* amorphous In-Ga mixed oxide with a molar In-to-Ga ratio of 1:5, O atom (bonded to 4 Ga; 3.66 Å from the defect) at interstitial H (charge -1; as a hydroxyl; nearest metals Ga at 2.2 Å, Ga at 2.4 Å, In at 2.7 Å, In at 3.0 Å and Ga at 3.2 Å): r²SCAN (remark: such values missed their lab check; a learned potential made the glass; metals trap two of the electrons, and in HSE06 such forms are almost never as stable as charge +1; includes a lasting rearrangement of the glass) ¹⁷O quadrupole coupling C_Q (eQV_zz/h) -4.14 MHz, asymmetry ηQ of the quadrupole coupling tensor 0.54
* MoB (space group I41/amd): r²SCAN (remark: not checked against measurements) G/A (ballistic) across (001) 0.586 ×10¹⁵ S/m², G/A (ballistic) across (100) 0.782 ×10¹⁵ S/m², G/A (ballistic) across (110) 0.762 ×10¹⁵ S/m², G/A (ballistic) across (101) 0.778 ×10¹⁵ S/m², G/A (ballistic) across (111) 0.760 ×10¹⁵ S/m², ballistic conductance per area, mean over all planes 0.722 ×10¹⁵ S/m²
* Sc-doped polar orthorhombic HfO₂ (Pca2₁) with Sc on 6.25% of cation sites and charge-compensating vacancies on 1.56% of O sites, (111) film at -2% biaxial strain, one quasi-random Hf30Sc2O63 cell, lowest unconstrained path found for polarization reversal in 32 formula units: HSE06 on r2SCAN+rVV10 geometries computed bandgap (at the transition state) 4.99 eV
* YAl₃N₄ (space group Cm), strontium replacing aluminum, an ordered alloy, on the 2a site with 4 N neighbours at a mean 1.96 Å: DD-RSH-CAM shortest Sr–N separation, defect charge +1 2.34 Å, Δr(Sr) from the lattice site, q = +1 0.32 Å, shortest Sr–N separation, defect charge 0 2.37 Å, Δr(Sr) from the lattice site, q = 0 0.28 Å, shortest Sr–N separation, defect charge -1 2.39 Å, Δr(Sr) from the lattice site, q = -1 0.05 Å